Simulation summary

Task: estimate the LAK on r²SCAN geometries result for Cd-doped AlSb (F-43m, 6.25% of Al sites substituted, 1.1×10²¹ cm⁻³) (periodically arranged neutral impurities, cell dimensions from r2SCAN+rVV10 for the undoped crystal, no spin-orbit interaction) (remark: not checked against measurements).
Answer: rms hole–impurity matrix element times supercell volume at momentum transfer 0.72 Å⁻¹, 0.22 eV from the band edge 130 eV Å³

Q: What does PBEsol on HSE06 geometries give for the (Ca_{Ga}–In_{Ga}) defect complex in beta-Ga2O3 (charge +1, spin 1, on the Ga site with 6 O at a mean 2.00 Å and the Ga site with 6 O at a mean 2.00 Å, about C1 symmetry, nucleus: In with 6 O at 2.07 to 2.22 Å, part of the defect, 3.76 Å from the atom with the most spin) (remark: the isotropic part lacks core polarization)?
A: The isotropic part of the ¹¹⁵In hyperfine interaction is -4.75 MHz and the anisotropic ¹¹⁵In hyperfine interaction constant b (A∥ = a + 2b) is 0.19 MHz.

Q: What does HSE06 give for an O vacancy near the SiO2/strained-Si0.75Ge0.25(001) interface, strain set by Si (2.0 Å into the amorphous SiO2 from interface 1, total charge 0, reaction: Si-Si + HCl → Si-Cl + H-Si) (remark: one path at one site in one model; may include a change elsewhere in the stack; not checked against measurements)?
A: The energy of the reaction-path starting point relative to the neutral site and HCl at infinite separation is 0.93 eV, the saddle-point energy relative to the neutral site and HCl at infinite separation is 1.99 eV and the energy change from the isolated neutral site and gaseous HCl to the final state is -0.43 eV.

Task: estimate the r²SCAN molecular dynamics result for one impact of a neutral 35 eV Ar atom on bare amorphous InGaZnO4 (incident along the normal, on a line that passes 0.86 Å from O 2.0 Å below the top and 1.02 Å from Zn 2.0 Å below the top, slab at 0 K, depths below the host's highest atom, negative above it) (remark: one trajectory, not a mean; a learned potential made the glass).
Answer: projectile's kinetic energy 34.2 fs into the simulation 2.99 eV, projectile's kinetic energy 54.8 fs into the simulation 1.55 eV, projectile's kinetic energy 112 fs into the simulation 0.77 eV, projectile's kinetic energy 144.1 fs into the simulation 0.88 eV, projectile's kinetic energy 174.1 fs into the simulation 0.92 eV and projectile's kinetic energy 232.9 fs into the simulation 0.93 eV

Q: What does r²SCAN+rVV10 with PBEsol's Born charges and ε∞ give for a B1-MgO/B1-CaO (111) superlattice (2/2 cation-plane sequence, zero-stress R-3m monodomain, pseudocubic convention a ≤ b ≤ c, fixed-strain response at 0 K) (remark: not checked against measurements; r2SCAN+rVV10 misses the rise in permittivity seen in real (Be,Mg)O films)?
A: The finite-field dielectric constant along the stacking direction between ±1 MV/cm is 12.7, the induced polarization perpendicular to the layers at E = 1 MV/cm is 1.03 μC/cm² and the dielectric energy density under a field of 1 MV/cm applied normal to the layers is 0.51 J/cm³.

Q: What does binary-encounter-Bethe (BEB) theory on G0W0 levels//ωB97X-D3(BJ) give for gaseous WF3(NH2) (name: amidotrifluorotungsten) (remark: not checked against measurements)?
A: The electron-impact total ionization cross section (TICS) at 10 eV is 0.221 Å², the electron-impact total ionization cross section (TICS) at 12 eV is 0.587 Å², the electron-impact total ionization cross section (TICS) at 15 eV is 1.28 Å², the electron-impact total ionization cross section (TICS) at 20 eV is 3.18 Å², the electron-impact total ionization cross section (TICS) at 30 eV is 6.43 Å² and the electron-impact total ionization cross section (TICS) at 50 eV is 9.50 Å².

Task: estimate the r2SCAN result for an Os_{Mg} center in MgO (M_tot = 2 μ_B at q = +2, M_tot = 1 μ_B at q = +1) (remark: such values missed their lab check).
Answer: Franck–Condon energy E_FC in final charge state +2, from the ground-state geometry of initial charge state +1 1.09 eV, mean number of phonons emitted (Huang–Rhys factor) on relaxing in charge state +2 from the charge +1 geometry 13, accepting-mode phonon energy ħΩ for charge state +2, along the +2/+1 configuration coordinate 77 meV, Franck–Condon energy E_FC in final charge state +1, from the ground-state geometry of initial charge state +2 1.14 eV, mean number of phonons emitted (Huang–Rhys factor) on relaxing in charge state +1 from the charge +2 geometry 14 and accepting-mode phonon energy ħΩ for charge state +1, along the +2/+1 configuration coordinate 75 meV

Task: estimate the r2SCAN result for an O atom (neighbours Ga at 1.86 Å (which has 4 O), Ga at 1.86 Å (3 O), Zn at 2.01 Å (4 O); 2.89 Å from the defect) at an O vacancy holding one H (charge 0; as H on metal; the missing O was bonded to 2 Ga and 1 Zn; nearest metals Ga at 1.8 Å, Ga at 1.8 Å, Ga at 3.5 Å, Zn at 3.6 Å and Zn at 3.6 Å) in Ga-Zn-O in the amorphous phase (Ga:Zn at. ratio 1:1) (remark: a learned potential made the glass; this form is never the stable one in HSE06).
Answer: s contribution to the local spin moment in the PAW sphere 0.009 electrons and l = 1 projected spin population in the atom's PAW augmentation sphere 0.064 electrons